Calculated properties

the gas-phase dissociative ionization e⁻ + SbH(NEtMe)2 → Sb(NEtMe)2⁺ + H + 2 e⁻ by CCSD(T)//ωB97X-D3(BJ) (remark: not checked against measurements) → thermochemical threshold energy at 0 K 8.56 eV
amorphous GeSe, one He atom, at one cell's bottleneck, centred 2.5 Å from the nearest atom of the undisturbed glass, closest contact He to Se 2.78 Å by rev-vdW-DF2 on r²SCAN+rVV10 geometries (remark: not checked against measurements; a learned potential made the glass) → barrier to permeation (highest point of the easiest path through the glass, relative to the free gas) 0.32 eV, barrier to diffusion (highest point of the easiest path through the glass, relative to the lowest site) 0.36 eV